formula & system & theory & remark & result \\
\hline
reaction Ti(N(CH3)2)2Cl2* → Ti(N(CH3)2)2Cl* + Cl* on Si-terminated C54-TiSi2(111) & - & rev-vdW-DF2 & this method missed its lab check & reaction barrier measured from the adsorbed reactant 0.85 eV; E$_{TS}$ relative to the gas-phase reactant -0.88 eV \\
wurtzite-type GaN with indium substituted on 25% of the cation sites & stress-free, one quasi-random Ga36In12N48 cell & r2SCAN & not checked against measurements & thickness-extensional coupling factor squared, k_t² 2.2 % \\
Ru(0001) surface under thermal ALD of Ru with [RuCl₂(CO)₃]2 and H₂O supplied in turn & doses: 10 Pa for 2 s then 100 Pa for 10 s, with 5 s purges & a mean-field microkinetic model on r2SCAN+rVV10//rev-vdW-DF2 (worse than guessing on published processes) & this model missed its lab check; the model has no sink for the precursor's carbon, so any that stays limits growth; no growth of Ru, with solid RuO2 favoured; that may be false, as this functional puts deposition too far uphill & net number of Ru atoms deposited per unit area per cycle at 300 °C 0.00 atoms/nm² \\
amorphous Ga-Zn oxide (Ga:Zn = 1:1) & O atom (bonded to 1 Ga and 2 Zn; 3.28 Å from the defect) at an O vacancy (charge +2; the missing O was bonded to 1 Ga and 3 Zn; nearest metals Ga at 2.5 Å, Zn at 2.6 Å, Zn at 2.7 Å, Zn at 2.8 Å and Ga at 3.6 Å) & r2SCAN & such values missed their lab check; a learned potential made the glass; includes a lasting rearrangement of the glass & electric quadrupole coupling constant C_Q of the O-17 nucleus 5.50 MHz; electric field gradient asymmetry parameter 0.80 \\
pristine InP(110) after adsorption of 8.2 HCl/nm² & removal of one surface atom as InCl3(g), 1.47 nm² cell & rev-vdW-DF2//r2SCAN+rVV10 & not checked against measurements; a rebuilt layer, which a real surface needn't reach; an upper bound & energy cost of removal at the easiest site found, with any ligands abstracted from the surface 2.04 eV \\
polarite (PdBi) & r2SCAN structure, axes b < a < c & HSE06 & - & (ρ₀λ)_a, constant mean free path 14.6 ×10⁻¹⁶ Ω m²; b-axis ρ₀λ figure of merit in the constant-mean-free-path approximation 14.4 ×10⁻¹⁶ Ω m²; resistivity–mean free path product for transport along c, constant-λ approximation 15.7 ×10⁻¹⁶ Ω m²; ρλ product (constant mean free path, from the direction-averaged conductivity) 14.9 ×10⁻¹⁶ Ω m² \\
the gas-phase dissociative ionization e⁻ + TiH2F → TiH2⁺ (rearranged) + F + 2 e⁻ & - & ωB97M-V//ωB97X-D3(BJ) & not checked against measurements; unsure, as CCSD(T) disagrees; an electronic state is unsure & reaction threshold energy from thermochemistry at 0 K 13.15 eV \\
RuO$_4$ adsorbed on amorphous Si$_3$N$_4$ with 4.3 NH$_2$ and 4.3 NH per nm² & coverage 0.86 per nm², intact & r2SCAN+rVV10 & not checked against measurements; a lower magnetic state wasn't used; one small patch, and a learned potential made the glass; the surface is metastable, as it has a lower form; a bond of the surface opens & E$_{ads}$ (negative for stable adsorption) -1.23 eV \\
4H-SiC & boron-oxygen pair (B$_{\mathrm{Si}}$–O$_{\mathrm{C}}$), 4H polytype, charge 0, spin 1/2, on the hexagonal site of C and the quasi-cubic site of Si, about Cs symmetry, nucleus: O with 3 Si at 1.83 to 1.85 Å, part of the defect, 2.79 Å from the atom with the most spin & HSE06 & - & p-projected spin magnetization within the atom's PAW sphere 0.004 electrons \\
gas-phase ion-pair formation e⁻ + MoCl(NMe2) → Mo(NMe2)⁺ + Cl⁻ + e⁻ & - & ωB97M-V//ωB97X-D3(BJ) & not checked against measurements & reaction threshold energy from thermochemistry at 0 K 7.14 eV \\
substitutional N on the O site in amorphous In-Ga-O (In:Ga = 2:1) & at an O site originally bonded to Ga at 1.83 Å, In at 2.11 Å, In at 2.19 Å & HSE06 (relaxed in HSE06) & a learned potential made the glass; not checked against measurements, and a related check on crystals missed; one site in one model & E$_{CBM}$ - E(0/+) 0.93 eV; E$_{CBM}$ - E(-/0) 0.39 eV; E(-/+) - E$_{VBM}$ 1.90 eV; E(0/+) - E$_{VBM}$ 1.64 eV; E(-/0) - E$_{VBM}$ 2.17 eV \\
gaseous BBrI2⁻ & doublet, anion of: bromodiiodoborane & ωB97X-D3(BJ) & - & d(B–Br) 1.988 Å; B–I distance (center to ligand) 2.206 Å; angle Br-B-I 113 deg; ∠I–B–I 113 deg \\
Mg_3/graphene & lowest form found, unreacted with the surface & PBEsol & the same calculation in r2SCAN+rVV10 missed its lab check & energy per atom to break the cluster up completely into isolated adatoms on the surface 0.22 eV; binding energy of one atom to the rest of the adsorbed cluster, relative to an isolated adatom (positive if bound) 0.49 eV; per-atom energy with the bulk metal as zero 1.44 eV; energy released per atom on forming the adsorbed cluster from free gas-phase atoms (positive if exothermic) 0.28 eV \\
gas-phase reaction BF3(NMe3) → BF3 + NMe3 & - & ωB97M(2)//PBE0-D3(BJ) & this method missed its lab check & BDE_298 123.8 kJ mol⁻¹ \\
bare Mo(110) & C atom (in C2H6N; bonded to 3 H and N; one of 2 alike) of the adsorbed product of the step Ti(NMe2)4 → Ti(NMe2)3* + NMe2*, coverage 0.89 per nm² & r2SCAN ΔSCF on r2SCAN+rVV10 geometries & not checked against measurements; the product may have lower forms & C 1s binding energy shift with respect to C bound to 3 H and one N in gas-phase TDMAT (work function of the adsorbate-free surface added) -0.76 eV; initial-state part of the C 1s shift (relative to C bonded to 3 H and N in gaseous Ti(NMe2)4, after adding the adsorbate-free surface's work function) 1.57 eV; final-state (screening) part of the C 1s shift (relative to C bonded to 3 H and N in gaseous Ti(NMe2)4, after adding the adsorbate-free surface's work function) -2.33 eV \\
beta-NiAl & chromium atom occupying an aluminum lattice site (Cr$_{\mathrm{Al}}$) & RPBE & not checked against measurements & Ω$_{rel}$ 1.0 Å^3; m$_{loc}$ (solute) 2.8 μB; ΔM$_{tot}$ (defective minus pristine cell) 3.3 μB; formation energy sensitivity to equibiaxial tensile strain in the (001) plane, ∂E$_{form}$/∂ε -7 meV/%; formation energy change per unit tensile strain under [100] uniaxial stress -2 meV/% \\
gas-phase dissociative ionization e⁻ + BMe2(NH3) → BMe(NH3)⁺ + CH3 + 2 e⁻ & - & r2SCAN-D4//ωB97X-D3(BJ) & not checked against measurements & reaction threshold energy from thermochemistry at 0 K 9.32 eV \\
isolated V⁰–Hg⁰ atom pair & lowest electronic state found, head-on collision, by centre-of-mass energy & scalar-relativistic ωB97M-V & not checked against measurements & minimum internuclear distance at a collision energy of 1000 eV 0.648 Å; minimum internuclear distance at a collision energy of 3000 eV 0.4639 Å \\
cubic CaF$_2$ & gallium atom occupying a calcium lattice site (Ga$_{\mathrm{Ca}}$) & r2SCAN & this charge state isn't settled & shortest Ga–F bond length, q = +1 1.87 Å; displacement of Ga from the lattice site in charge state +1 0.02 Å; shortest Ga–F bond length, q = -4 2.46 Å; displacement of Ga from the lattice site in charge state -4 1.02 Å \\
c-BAs & As vacancy, charge +1, no free-carrier scattering, 1e20 defects/cm³ & PBEsol (partly with r2SCAN force constants) + T-matrix and Boltzmann transport & the same calculation in r2SCAN missed its lab check on dopants that give free carriers; from a small supercell, whose images affect the defect strongly; a lower structure may have been missed; this charge state may not be the stable one & lattice thermal conductivity at 300 K with a boundary scattering length of 20 nm 14.9 W m⁻¹ K⁻¹; lattice thermal conductivity at 300 K with a boundary scattering length of 100 nm 30.1 W m⁻¹ K⁻¹; lattice thermal conductivity at 300 K with a boundary scattering length of 1000 nm 48.0 W m⁻¹ K⁻¹ \\
5-layer WSe$_2$ with AbA CaC AbA CaC AbA stacking & sites lettered from the bottom, anions in capitals & r2SCAN+rVV10 & - & perpendicular separation of neighbouring atomic planes across the gap between layers 1 and 2 from the bottom 3.279 Å; perpendicular separation of neighbouring atomic planes across the gap between layers 2 and 3 from the bottom 3.270 Å; perpendicular separation of neighbouring atomic planes across the gap between layers 3 and 4 from the bottom 3.270 Å; perpendicular separation of neighbouring atomic planes across the gap between layers 4 and 5 from the bottom 3.279 Å \\
baddeleyite-type HfO$_2$ & iron at an interstitial site (Fe$_{\mathrm{i}}$), charge +3, spin 3/2, about Ci symmetry, nucleus: Hf with 7 O at 2.04 to 2.29 Å, 3.8 Å from the atom with the most spin, mean of 2 alike & PBEsol on HSE06 geometries & - & site spin magnetisation (Voronoi-cell integration) 0.003 electrons \\
CHC* on Si-terminated Mo$_5$Si$_3$(110) & - & optB88-vdW//rev-vdW-DF2 & the same calculation in rev-vdW-DF2 missed its lab check & reaction energy of formation from gaseous CH$_4$ and gaseous H$_2$ 2.77 eV \\
hexagonal NbB$_2$ & r2SCAN structure & HSE06 & - & ballistic-limit conductance per cross-sectional area, current crossing the (0001) plane 1.26 ×10¹⁵ S/m²; ballistic-limit conductance per cross-sectional area, current crossing the (10$\bar{1}$0) plane 1.24 ×10¹⁵ S/m²; ballistic-limit conductance per cross-sectional area, current crossing the (11$\bar{2}$0) plane 1.25 ×10¹⁵ S/m²; ballistic-limit conductance per cross-sectional area, current crossing the (10$\bar{1}$1) plane 1.24 ×10¹⁵ S/m² \\